DFT results

r2SCAN gives H₄FeO₂Br₂ [C2/m] (remark: doubtful: the run may have ended in a false, metastable or unconverged electronic or spin state) an electron band mass of 2.45 m_e.